First-principles data

Crystal	Space group	System	Method	Remark	Result	measured
IrCrTa₂	No. 123	biaxially strained by -2.4% in the (001) plane	DFT-PBEsol	without LO-TO splitting	highest-frequency Γ mode without LO–TO splitting 277 cm-1	-
SnSc₂MgN₄	No. 121	-	DFT-HSE06	-	θ_D^el 489.1 K	-
full-Heusler GaCo₂Hf	-	-	AM05	-	V/N 13.0 A^3/atom	-
CdMgS₂	No. 160	under uniaxial strain of -0.5% in the [0001] direction	DFT-r2SCAN	without LO-TO splitting	highest-frequency Γ mode without LO–TO splitting 342 cm-1	-
Au₄CaP₂	No. 166	-	DFT-PBEsol	-	C33 100.9 GPa; C44 17.66 GPa; Poisson's ratio (Hill) 0.417; aggregate compressional wave velocity V_P 3.128 km/s; transverse sound velocity v_t of the polycrystalline aggregate 1.180 km/s; θ_D^el 151.2 K	-
La2Co4Sb3As	Amm2	-	DFT-PBEsol	-	electronic density of states near the Fermi level (within about 0.4 eV) 0.723 states/eV per atom; spin polarisation in the vicinity of the Fermi level -30.19 %; isotropic shear modulus μ (Hill approximation) 54.41 GPa; polycrystalline Young's modulus (Hill) 140.2 GPa; highest Γ-point phonon frequency of the simulation cell 273.6 cm-1; largest local spin magnetic moment μ_spin 0.809 μ_B	-
ZrGe (zirconium monogermanide)	No. 225	-	DFT (LDA)	-	E_form -0.84 eV atom⁻¹	-
NiIrTa	No. 194	-	LAK	-	E_form -0.49 eV atom⁻¹	-
GaBAs₂	No. 160	under an applied pressure of 2.5 GPa	DFT-HSE06	without LO-TO splitting	highest-frequency Γ mode without LO–TO splitting 676 cm-1	-
Sn₂Au₂Ba	No. 11	-	LDA (VWN)	doubtful	electronic density of states near the Fermi level (within about 0.2 eV) 0.488 states/eV per atom	-
Zn₃AuCa	No. 107	-	DFT-PBEsol	-	compression modulus 71 GPa	-
HgTl₂SiSe₄	No. 121	under an applied pressure of 2 GPa	DFT-HSE06	-	length of lattice vector a 7.918 Å; length of lattice vector c 6.694 Å; mass per unit volume 7.544 g cm⁻³; mean NN distance 2.584 Å; shortest Hg nearest-neighbour distance 2.680 Å; distance from Hg to its farthest first-shell neighbor 2.680 Å	HgTl2SiSe4 (tetragonal, I-42m) at ambient pressure: a = 8.003, c = 6.688 Å, density = 7.39 g/cm³ (X-ray density)
Cu₃N (copper(I) nitride)	No. 221	ε_biax = +2.25% in the (001) plane, all other strains zero	DFT-HSE06	-	mean NN distance 1.931 Å; shortest N nearest-neighbour distance 1.909 Å; distance from N to its farthest first-shell neighbor 1.952 Å	-
WCuAl	Imma	on the lattice of TaCuAl	BEEF-vdW	-	computed bandgap 0.00 eV	-
PdCoP	No. 129	-	mBEEF	-	electronic density of states near the Fermi level (within about 0.2 eV) 0.255 states/eV per atom	-
K₂SeS	No. 186	biaxially strained by +4.5% in the (0001) plane	DFT-PBEsol	doubtful	one-third of the trace of the high-frequency dielectric tensor 3.847; mean long-wavelength refractive index 1.962	-